Simulation summary

Formula & Symmetry & Method & Magnetic moment [μB per atom] \\
\hline
Ti2InN & R-3m & DFT-r2SCAN & 0.00 \\